First-principles data

binary-encounter-Bethe (BEB) theory on G0W0 levels//ωB97X-D3(BJ) run on gaseous VO(OH)2, name: dihydroxooxovanadium (remark: not checked against measurements) finished: total electron impact ionisation cross-section at 70 eV = 8.95 Å², total electron impact ionisation cross-section at 100 eV = 9.21 Å², total electron impact ionisation cross-section at 200 eV = 8.00 Å², total electron impact ionisation cross-section at 500 eV = 5.07 Å², total electron impact ionisation cross-section at 1000 eV = 3.18 Å²
binary-encounter-Bethe (BEB) theory on G0W0 levels//ωB97X-D3(BJ) run on gaseous RuMeF2, name: difluoro(methyl)ruthenium (remark: not checked against measurements) finished: total electron impact ionisation cross-section at 70 eV = 10.8 Å², total electron impact ionisation cross-section at 100 eV = 11.0 Å², total electron impact ionisation cross-section at 200 eV = 9.46 Å², total electron impact ionisation cross-section at 500 eV = 5.94 Å², total electron impact ionisation cross-section at 1000 eV = 3.70 Å²
binary-encounter-Bethe (BEB) theory on G0W0 levels//ωB97X-D3(BJ) run on gaseous Hf(CF3)(NMe2)3, name: tris(dimethylamido)(trifluoromethyl)hafnium (remark: not checked against measurements) finished: total electron impact ionisation cross-section at 70 eV = 34.8 Å², total electron impact ionisation cross-section at 100 eV = 34.5 Å², total electron impact ionisation cross-section at 200 eV = 28.3 Å², total electron impact ionisation cross-section at 500 eV = 17.0 Å², total electron impact ionisation cross-section at 1000 eV = 10.4 Å²
binary-encounter-Bethe (BEB) theory on G0W0 levels//ωB97X-D3(BJ) run on gaseous CoCl, name: cobalt monochloride (remark: not checked against measurements) finished: total electron impact ionisation cross-section at 70 eV = 7.45 Å², total electron impact ionisation cross-section at 100 eV = 7.58 Å², total electron impact ionisation cross-section at 200 eV = 6.66 Å², total electron impact ionisation cross-section at 500 eV = 4.36 Å², total electron impact ionisation cross-section at 1000 eV = 2.78 Å²
binary-encounter-Bethe (BEB) theory on G0W0 levels//ωB97X-D3(BJ) run on gaseous AlBr3(PMe3), name: tribromo(trimethylphosphine)aluminium (remark: not checked against measurements) finished: total electron impact ionisation cross-section at 70 eV = 28.9 Å², total electron impact ionisation cross-section at 100 eV = 27.0 Å², total electron impact ionisation cross-section at 200 eV = 20.3 Å², total electron impact ionisation cross-section at 500 eV = 11.4 Å², total electron impact ionisation cross-section at 1000 eV = 6.77 Å²
binary-encounter-Bethe (BEB) theory on G0W0 levels//ωB97X-D3(BJ) run on gaseous WI6, name: tungsten hexaiodide (remark: not checked against measurements) finished: total electron impact ionisation cross-section at 70 eV = 40.2 Å², total electron impact ionisation cross-section at 100 eV = 36.4 Å², total electron impact ionisation cross-section at 200 eV = 26.1 Å², total electron impact ionisation cross-section at 500 eV = 14.2 Å², total electron impact ionisation cross-section at 1000 eV = 8.35 Å²
binary-encounter-Bethe (BEB) theory on G0W0 levels//ωB97X-D3(BJ) run on gaseous RhOI, name: iodooxorhodium (remark: not checked against measurements) finished: total electron impact ionisation cross-section at 70 eV = 12.5 Å², total electron impact ionisation cross-section at 100 eV = 12.1 Å², total electron impact ionisation cross-section at 200 eV = 9.66 Å², total electron impact ionisation cross-section at 500 eV = 5.73 Å², total electron impact ionisation cross-section at 1000 eV = 3.49 Å²
binary-encounter-Bethe (BEB) theory on G0W0 levels//ωB97X-D3(BJ) run on gaseous PHMe2, name: dimethylphosphine (remark: not checked against measurements) finished: total electron impact ionisation cross-section at 70 eV = 10.8 Å², total electron impact ionisation cross-section at 100 eV = 10.2 Å², total electron impact ionisation cross-section at 200 eV = 7.77 Å², total electron impact ionisation cross-section at 500 eV = 4.41 Å², total electron impact ionisation cross-section at 1000 eV = 2.64 Å²
binary-encounter-Bethe (BEB) theory on G0W0 levels//ωB97X-D3(BJ) run on gaseous norbornadiene, name: bicyclo[2.2.1]hepta-2,5-diene (remark: not checked against measurements) finished: total electron impact ionisation cross-section at 70 eV = 17.5 Å², total electron impact ionisation cross-section at 100 eV = 16.9 Å², total electron impact ionisation cross-section at 200 eV = 13.2 Å², total electron impact ionisation cross-section at 500 eV = 7.70 Å², total electron impact ionisation cross-section at 1000 eV = 4.65 Å²
binary-encounter-Bethe (BEB) theory on G0W0 levels//ωB97X-D3(BJ) run on gaseous GeMe3(OSiMe3), name: trimethyl(trimethylsiloxy)germane (remark: not checked against measurements) finished: total electron impact ionisation cross-section at 70 eV = 27.9 Å², total electron impact ionisation cross-section at 100 eV = 26.8 Å², total electron impact ionisation cross-section at 200 eV = 20.9 Å², total electron impact ionisation cross-section at 500 eV = 12.1 Å², total electron impact ionisation cross-section at 1000 eV = 7.27 Å²
binary-encounter-Bethe (BEB) theory on G0W0 levels//ωB97X-D3(BJ) run on gaseous GeMe(CF3), name: methyl(trifluoromethyl)germanium (remark: not checked against measurements) finished: total electron impact ionisation cross-section at 70 eV = 11.1 Å², total electron impact ionisation cross-section at 100 eV = 11.3 Å², total electron impact ionisation cross-section at 200 eV = 9.60 Å², total electron impact ionisation cross-section at 500 eV = 5.98 Å², total electron impact ionisation cross-section at 1000 eV = 3.71 Å²
binary-encounter-Bethe (BEB) theory on G0W0 levels//ωB97X-D3(BJ) run on gaseous PH(iPr), name: hydrido(isopropyl)phosphorus (remark: not checked against measurements) finished: total electron impact ionisation cross-section at 70 eV = 13.1 Å², total electron impact ionisation cross-section at 100 eV = 12.5 Å², total electron impact ionisation cross-section at 200 eV = 9.59 Å², total electron impact ionisation cross-section at 500 eV = 5.47 Å², total electron impact ionisation cross-section at 1000 eV = 3.28 Å²
binary-encounter-Bethe (BEB) theory on G0W0 levels//ωB97X-D3(BJ) run on gaseous PH2Et, name: ethylphosphine (remark: not checked against measurements) finished: total electron impact ionisation cross-section at 70 eV = 10.6 Å², total electron impact ionisation cross-section at 100 eV = 10.1 Å², total electron impact ionisation cross-section at 200 eV = 7.71 Å², total electron impact ionisation cross-section at 500 eV = 4.38 Å², total electron impact ionisation cross-section at 1000 eV = 2.62 Å²
binary-encounter-Bethe (BEB) theory on G0W0 levels//ωB97X-D3(BJ) run on gaseous CFBrI, name: bromofluoroiodomethyl radical (remark: not checked against measurements) finished: total electron impact ionisation cross-section at 70 eV = 12.0 Å², total electron impact ionisation cross-section at 100 eV = 11.5 Å², total electron impact ionisation cross-section at 200 eV = 8.90 Å², total electron impact ionisation cross-section at 500 eV = 5.15 Å², total electron impact ionisation cross-section at 1000 eV = 3.11 Å²
binary-encounter-Bethe (BEB) theory on G0W0 levels//ωB97X-D3(BJ) run on gaseous MoMeF3, name: trifluoro(methyl)molybdenum (remark: not checked against measurements) finished: total electron impact ionisation cross-section at 70 eV = 11.0 Å², total electron impact ionisation cross-section at 100 eV = 11.4 Å², total electron impact ionisation cross-section at 200 eV = 9.89 Å², total electron impact ionisation cross-section at 500 eV = 6.28 Å², total electron impact ionisation cross-section at 1000 eV = 3.93 Å²
binary-encounter-Bethe (BEB) theory on G0W0 levels//ωB97X-D3(BJ) run on gaseous Ti(tBu)(OMe)3, name: (tert-butyl)trimethoxotitanium (remark: not checked against measurements) finished: total electron impact ionisation cross-section at 70 eV = 31.1 Å², total electron impact ionisation cross-section at 100 eV = 30.6 Å², total electron impact ionisation cross-section at 200 eV = 24.7 Å², total electron impact ionisation cross-section at 500 eV = 14.7 Å², total electron impact ionisation cross-section at 1000 eV = 8.94 Å²
binary-encounter-Bethe (BEB) theory on G0W0 levels//ωB97X-D3(BJ) run on gaseous Mo(O2CH)2, name: bis(formato)molybdenum (remark: not checked against measurements) finished: total electron impact ionisation cross-section at 70 eV = 15.4 Å², total electron impact ionisation cross-section at 100 eV = 15.6 Å², total electron impact ionisation cross-section at 200 eV = 13.1 Å², total electron impact ionisation cross-section at 500 eV = 8.12 Å², total electron impact ionisation cross-section at 1000 eV = 5.03 Å²
binary-encounter-Bethe (BEB) theory on G0W0 levels//ωB97X-D3(BJ) run on gaseous BMe2(OPh), name: dimethyl(phenoxy)borane (remark: not checked against measurements) finished: total electron impact ionisation cross-section at 70 eV = 23.5 Å², total electron impact ionisation cross-section at 100 eV = 22.9 Å², total electron impact ionisation cross-section at 200 eV = 18.2 Å², total electron impact ionisation cross-section at 500 eV = 10.7 Å², total electron impact ionisation cross-section at 1000 eV = 6.48 Å²
binary-encounter-Bethe (BEB) theory on G0W0 levels//ωB97X-D3(BJ) run on gaseous AlCl(NMe2), name: chloro(dimethylamido)aluminium (remark: not checked against measurements) finished: total electron impact ionisation cross-section at 70 eV = 15.2 Å², total electron impact ionisation cross-section at 100 eV = 14.5 Å², total electron impact ionisation cross-section at 200 eV = 11.1 Å², total electron impact ionisation cross-section at 500 eV = 6.38 Å², total electron impact ionisation cross-section at 1000 eV = 3.82 Å²
binary-encounter-Bethe (BEB) theory on G0W0 levels//ωB97X-D3(BJ) run on gaseous Hf(NMe2)3(OH), name: tris(dimethylamido)(hydroxo)hafnium (remark: not checked against measurements) finished: total electron impact ionisation cross-section at 70 eV = 33.7 Å², total electron impact ionisation cross-section at 100 eV = 32.7 Å², total electron impact ionisation cross-section at 200 eV = 26.0 Å², total electron impact ionisation cross-section at 500 eV = 15.3 Å², total electron impact ionisation cross-section at 1000 eV = 9.25 Å²
binary-encounter-Bethe (BEB) theory on G0W0 levels//ωB97X-D3(BJ) run on gaseous Se(vinyl)Cl, name: chloro(vinyl)selenium (remark: not checked against measurements) finished: total electron impact ionisation cross-section at 70 eV = 12.9 Å², total electron impact ionisation cross-section at 100 eV = 12.3 Å², total electron impact ionisation cross-section at 200 eV = 9.34 Å², total electron impact ionisation cross-section at 500 eV = 5.30 Å², total electron impact ionisation cross-section at 1000 eV = 3.17 Å²
binary-encounter-Bethe (BEB) theory on G0W0 levels//ωB97X-D3(BJ) run on gaseous OsH3, name: osmium trihydride (remark: not checked against measurements) finished: total electron impact ionisation cross-section at 70 eV = 8.96 Å², total electron impact ionisation cross-section at 100 eV = 8.48 Å², total electron impact ionisation cross-section at 200 eV = 6.56 Å², total electron impact ionisation cross-section at 500 eV = 3.79 Å², total electron impact ionisation cross-section at 1000 eV = 2.29 Å²
binary-encounter-Bethe (BEB) theory on G0W0 levels//ωB97X-D3(BJ) run on gaseous C6H5Cl, name: chlorobenzene (remark: not checked against measurements) finished: total electron impact ionisation cross-section at 70 eV = 17.0 Å², total electron impact ionisation cross-section at 100 eV = 16.4 Å², total electron impact ionisation cross-section at 200 eV = 12.9 Å², total electron impact ionisation cross-section at 500 eV = 7.47 Å², total electron impact ionisation cross-section at 1000 eV = 4.51 Å²
binary-encounter-Bethe (BEB) theory on G0W0 levels//ωB97X-D3(BJ) run on gaseous GeH2(iBu), name: dihydrido(isobutyl)germanium (remark: not checked against measurements) finished: total electron impact ionisation cross-section at 70 eV = 16.5 Å², total electron impact ionisation cross-section at 100 eV = 15.7 Å², total electron impact ionisation cross-section at 200 eV = 12.0 Å², total electron impact ionisation cross-section at 500 eV = 6.85 Å², total electron impact ionisation cross-section at 1000 eV = 4.10 Å²